ordered Ti₁.₅Hf₀.₅CN [Cmmm] was studied in PBEsol, where its N(E) within ~0.2 eV of E_F equals 0.317 states/eV per atom, its isotropic shear modulus μ (Hill approximation) equals 205.2 GPa, its polycrystalline Young's modulus (Hill) equals 492.9 GPa, its Poisson's ratio (Voigt–Reuss–Hill average) equals 0.201, its longitudinal wave velocity of the polycrystalline aggregate equals 8.483 km/s and its shear sound speed (polycrystalline) equals 5.189 km/s.

Within PBEsol, Si₂Sn [P4/nmm] is found to have a N(E) within ~0.2 eV of E_F of 0.319 states/eV per atom, a direction-averaged Drude plasma frequency of 6.457 eV, an unscreened plasma energy in the basal plane of 7.886 eV, a Drude ħω_p (c-axis component) of 0.836 eV, a directionally averaged resistivity–mean free path product of 14.05 10⁻¹⁶ Ω m² and a (ρλ)_ab of 9.451 10⁻¹⁶ Ω m².

Within r2SCAN, EuPd₂Pt₂Ag [Imm2] is found to have a N(E) within ~0.2 eV of E_F of 1.235 states/eV per atom, a spin polarization near the Fermi level of 49.83 %, an isotropic shear modulus μ (Hill approximation) of 54.60 GPa, a polycrystalline Young's modulus (Hill) of 145.1 GPa, a largest local spin magnetic moment μ_spin of 6.681 μ_B and a Poisson's ratio (Voigt–Reuss–Hill average) of 0.329.

Within HSE06, Sc₄C₂SbTe [P6̄m2] is found to have a N(E) within ~0.2 eV of E_F of 0.240 states/eV per atom.